Formula; Symmetry; Case; Theory; Remark; Vacancy trapping energy of interstitial phosphorus neglecting zero-point energy (positive when trapping is favorable) [eV]; ZPE-corrected binding energy of interstitial phosphorus to the vacancy (positive for attraction) [eV]
Ni3Si; Pm-3m, cubic; P at a vacancy trap on the Ni sublattice, P next to 11 Ni and 1 Si, one Si atom moved from its own site to a site of Ni; r²SCAN; "not checked against measurements; the small cell strains the interstitial, raising its energy"; 4.13; 4.16